W3Ir29 in Pm-3m, no spin by r²SCAN → density 22.21 g/cc, cohesive energy Ec 7.31 eV/atom, total DOS at the Fermi energy 0.77 per eV per atom
CF-type monocalcium aluminate, interstitial F by r2SCAN, against HSE06's band edges → donor ionization energy 3.91 eV, acceptor ionization energy 2.84 eV, deepest defect level measured from the nearest band edge 2.84 eV
Bi2Cu2Se5 in P3m1, (0001) surface by r2SCAN+rVV10 → surface energy σ 0.17 J/m2
Hf2ZnO5 in Cmcm by HSE → theoretical Eg 5.73 eV
AlGaRu2Si in I4mm by r²SCAN → heat of formation -0.62 eV/atom
Ta4CN3 in Fdd2 by r²SCAN → mean atomic volume 10.9 Å3/atom
V3O7 (trivanadium heptoxide) in C2/m by r²SCAN → heat of formation -2.51 eV/atom; vs experiment: V3O7 (C2/c): formation enthalpy = -2327.9 kJ/mol (298 K)
Al4Tl8Si2Te3Se11 in P1 by HSE → theoretical smallest direct gap 1.32 eV, theoretical E_gap with SO coupling 1.08 eV
Ru8GeSi7 in Pm-3m by GGA-PBEsol → shear modulus G 118 GPa, Young's modulus 308 GPa
Ti2RuCu2 in I4/mmm by r²SCAN → density 7.90 g/cc, signed distance to the hull of all other phases (positive above) 22 meV/atom, cohesive energy Ec 5.08 eV/atom, total DOS at the Fermi energy 0.57 per eV per atom
AgInSi2O6 in C2/c, Al on Si's site by r2SCAN, against HSE06's band edges → acceptor ionization energy 1.83 eV, deepest defect level measured from the nearest band edge 1.83 eV
Ta3SnS6 in P6_3/mcm by r²SCAN → mean atomic volume 21.2 Å3/atom
Hf3Re2N in P4132 by r²SCAN → mean atomic volume 15.9 Å3/atom
(0001)-oriented Al19Pt8Y3 surface in P6_3/mmc by the study of adsorption in HSE06 (starting from r2SCAN's structures) → adsorption energy E_ads of CO calculated with the HSE06 hybrid functional -0.84 eV
Ca8Ge11OsO32 in C2/m by r²SCAN → bulk modulus K 147 GPa
Li2Te·2H2O in Cmmm by r2SCAN+rVV10 → net spin moment 0.00 μB/atom
ThSc9N10 in Cmmm by r²SCAN → shear modulus G 136 GPa, Young's modulus 332 GPa
YGeCl in P4/nmm by r2SCAN+rVV10 → heat of formation -1.59 eV/atom
SrSc5As5S in P4/mmm by r²SCAN → surface energy of the most stable facet and termination 0.51 J/m2, work function of the most stable termination of the lowest-energy surface 1.99 eV
TlHo2As3O12 in C2/c by r2SCAN+rVV10, averaged at 300 K → average hole effective mass 5.48 m_e
AlMgGdO4 in P2_1/c by HSE → theoretical smallest direct gap 4.70 eV
Zr3Ir in P4/mmm, element: Ir by r²SCAN → surface energy of the most stable facet and termination 1.56 J/m2, Ir fraction of the lowest-energy surface in top view 20 %
Li4NiSn4O12 in Pc by r²SCAN → shear modulus G 63 GPa, Young's modulus 158 GPa
Li8Zn4GaGe2VS16 in I-4 by G₀W₀@r2SCAN → theoretical G0W0 band gap 2.80 eV
Bi4O9 in R-3m by r²SCAN → shear modulus G 36 GPa, Young's modulus 95 GPa
Mg12Ga14Sn2Se21S14 in P-3 by HSE06+D3 → theoretical E_gap with SO coupling 0.75 eV, density 4.40 g/cc, signed distance to the hull of all other phases (positive above) 38 meV/atom
Ba4N2I in P2/m by r2SCAN+rVV10 → bulk modulus K 31 GPa
W13Re12Ga4 in I-43m, no spin by r²SCAN → mean atomic volume 15.7 Å3/atom
(111)-oriented Ru2Ca2BaO7 surface in P4_2/mnm by r2SCAN+rVV10 → surface energy σ 1.29 J/m2
As2S3 in Pmn21 by G₀W₀@r2SCAN (with r2SCAN's spin-orbit coupling added) → theoretical spin-orbit-corrected G0W0 minimum direct gap 3.34 eV, theoretical G0W0+SOC direct–fundamental gap difference 0.12 eV
Ga3In8N11 in Cmc2_1 by r²SCAN → ε∞ (r2SCAN) 7.66
LaCa4Sr8Ba4AsS16 in I4/m by r2SCAN+rVV10 → net spin moment 0.00 μB/atom